| crystal | space group | case | functional | strain normal to the (0001) plane [%] |
|---|---|---|---|---|
| Hf2S5TeZr | P3m1, no. 156 | (0001)-plane biaxial strain: +2.4% | PBE+D3(BJ) | -1.138 |
| C2Mo3P | R32, no. 155 | (0001)-plane biaxial strain: +2% | GGA-PBE | -1.104 |
| SeTe7W4 | P3m1, no. 156 | (0001)-plane biaxial strain: +2% | rev-vdW-DF2 | -0.968 |
| HfS5Se5Sn3Ti | P3m1, no. 156 | (0001)-plane biaxial strain: -2.25% | PBE+D3(BJ) | 1.468 |
| AsO6PbSb | P-31c, no. 163 | (0001)-plane biaxial strain: -1.2% | GGA-PBEsol | 1.277 |
| MoS2Te2W | P3m1, no. 156 | (0001)-plane biaxial strain: -2% | PBE+D3(BJ) | 0.763 |
| alpha-silicon nitride | - | (0001)-plane biaxial strain: +1% | GGA-PBE | -0.532 |
| Ge3SiSn2 | P3m1, no. 156 | (0001)-plane biaxial strain: -1.5% | r²SCAN | 0.498 |
| AsGaTi6 | P-6m2, no. 187 | (0001)-plane biaxial strain: +1% | GGA-PBEsol | -0.688 |
| FLaMg2Te3 | P-6m2, no. 187 | (0001)-plane biaxial strain: +2.4% | GGA-PBEsol | -1.589 |
| AuSbTe2 | R3m, no. 160 | (0001)-plane biaxial strain: -1% | GGA-PBE | 1.494 |
| bismuth tellurochloride | P6_3mc, no. 186 | (0001)-plane biaxial strain: +1% | PBE+D3(BJ) | -1.173 |